Calculated properties

According to r2SCAN+D3(BJ)-ATM+SOC, the (100) surface of orthorhombic WNbTaSi$_{6}$ (Fmm2, no. 42) (4.6-Å-thick slab) has a density of states within about 0.2 eV of the Fermi level of 0.636 states/eV per atom.